Computed values

GGA-PBE predicts that the B2 AlPd (110) surface (Pm-3m) (12.9 Å film) has an E_vac − E_F of 4.75 eV.
RPBE predicts that the zinc-blende BiGa (110) surface (11.2 Å film) (remark: doubtful: the k-points may have missed a band edge, or a crossing of bands) has an E_vac − E_F of 3.86 eV.
GGA-PBE predicts that the GeNiTi (010) surface (Pnma) (7.4 Å film) has an E_vac − E_F of 4.12 eV.
SCAN predicts that a (100)-cut slab of MoSi6W2 (about 12 Å thick ({112} on the underlying tetragonal axes), with As for the outermost Si) has an E_vac − E_F of 4.54 eV.
LDA predicts that the GaMgNi2 (110) surface (Fm-3m) (8.3 Å film) has an E_vac − E_F of 4.48 eV.
GGA-PBEsol predicts that the GeNiRuSi (001) surface (P21) (9.4 Å film) has an E_vac − E_F of 4.78 eV.
r²SCAN predicts that the T′-CuLa2O4 (100) surface (9.9 Å film) has an E_vac − E_F of 4.22 eV.
LDA predicts that the ordered Ta0.5Nb0.5C (110) surface (P4/mmm) (6.6 Å film) has an E_vac − E_F of 3.80 eV.